formula & system & method & remark & result \\
\hline
aqueous oxidation of the Si-H bond of Si(SiH3)(NH2)(OH)-H (a cluster model of silicon with nitrogen) by H2O2 & microsolvated by 3 additional H2O, c(etchant) = 1 mol/L, oxidation in multiple steps & DLPNO-CCSD(T)/CBS//B3LYP-D4 plus ωB97M-V/SMD solvation & this method missed its lab check & Gibbs energy change ΔG for forming the prereaction complex from the separated reactants at 25 °C 36.1 kJ/mol; ΔG‡(TS1) vs. separated reactants (Si–O formation + H transfer, 25 °C) 70.6 kJ/mol; G(first intermediate, adduct) − G(separated reactants) at 25 °C 65.4 kJ/mol; relative Gibbs energy of TS2 (3 H transfers, 25 °C, separated reactants = 0) 76.5 kJ/mol; Gibbs free energy of the second intermediate (adduct) relative to the separated reactants at 25 °C -9.3 kJ/mol; Gibbs energy of the third transition state relative to the separated reactants (H-O forms, Si-H breaks, O-O breaks and 2 H transfers, 25 °C) 61.5 kJ/mol \\
adsorbate-free Mo(110) & Hf atom (bonded to 2 H and 8 C, and to 3 Mo of the surface) of intact adsorbed HfCp2Me2, surface coverage 0.89 nm⁻² & r2SCAN ΔSCF on r2SCAN+rVV10 geometries & its lab check passed, but had no case like this; partly dissociated, with a bond stretched by over 18%; its calibration, in a metal, may not carry over; at best metastable, as a reacted form is lower; less sure for a transition metal in a compound & Hf 4f7/2 core-electron binding energy (CEBE) from E$_F$ on a scale anchored to one measured line 15.24 eV \\
3C-SiC & Be$_{C}$ defect, 1E20 defects/cm3 of charge +4, Be shifted off its lattice site (interstitial-like, adjacent vacancy), phonon scattering by carriers not included & HSE06 (partly with r2SCAN force constants) + T-matrix and Boltzmann transport & the same calculation in r2SCAN missed its lab check on dopants that give free carriers; the defect's scattering is probably a little low; may not be converged in the phonon mesh; from a small supercell, whose images affect the defect strongly & lattice thermal conductivity κ$_L$ at 300 K including only the force-constant perturbation of the defect 231 W/m-K \\
anatase TiO2 with 1 Al for Ti and 1 P for Ti in 16 formula units & lowest arrangement found, stress-free, space group P1, the ideal anatase cell's axes a ≤ b & PBEsol on r2SCAN+rVV10 geometries & this method missed its lab check & optical relative permittivity parallel to a 6.48; clamped-ion permittivity along the b axis 5.99; optical-frequency dielectric constant for E ∥ c 5.62 \\
one added water molecule (whole or as two hydroxyls) in amorphous In-Zn oxide (In:Zn = 1:2) & at a site beside a void where it rests at charge 0 as two hydroxyls, with O bonded to Zn at 2.02 Å, In at 2.15 Å, In at 2.26 Å, and O bonded to Zn at 2.01 Å, Zn at 2.04 Å, In at 2.16 Å, Fermi level at the conduction band minimum, against water vapour & DFT-r2SCAN & a learned potential made the glass; not checked against measurements, and a related check on crystals missed; without dispersion; one site in one model & E^f (q = 0) -1.11 eV \\
SiH$_3$OC(CH$_3$)(CHC(CH$_3$)(O))* → SiH$_3$* + acac* on Rh(111) & acac: acetylacetonate & harmonic transition-state theory on r2SCAN+rVV10//rev-vdW-DF2 & the same calculation in rev-vdW-DF2 missed its lab check on barriers; the barrier may be far too high, as the path may not begin at the reactant's lowest pose; it probably has a faster way to split; no saddle was found on the path; the slab's lower magnetic state isn't used; a reactant or product has no intact minimum; further bonds break past the saddle & log10 of the reaction probability per gas-surface collision at 300 °C 0.0 \\
+2 charged peroxide defect (self-trapped holes) in amorphous Ga$_2$O$_3$ & within a few Å of an O site at E$_V$, initial d(O–Ga) = 1.87, 1.98, 2.07 Å & DFT-r2SCAN & a learned potential made the glass; not checked against measurements, and a related check on crystals missed; one site in one model & trap depth E$_c$ − E$_t$ (2+/0) 1.98 eV; trap level E$_t$ − E$_v$ (2+/0) 0.31 eV \\
short-circuited capacitor of tetragonal P42/nmc Hf$_{0.5}$Zr$_{0.5}$O$_2$(100) with Si-terminated CoSi$_2$(001) electrodes & 8 cation planes thick, ordered alloy, clamped to the polar phase's lattice, pseudocubic indices, fourfold axis in the plane along the polar phase's long axis, fluorite-type CoSi2 strained to fit the film, abrupt single-domain model & r2SCAN+rVV10 & not checked against measurements & lower principal misfit strain in the electrode fitted to the film (+ tensile, − compressive) -5.1 %; first principal strain ε$_1$ of the electrode lattice-matched to the film (tension positive) -1.2 % \\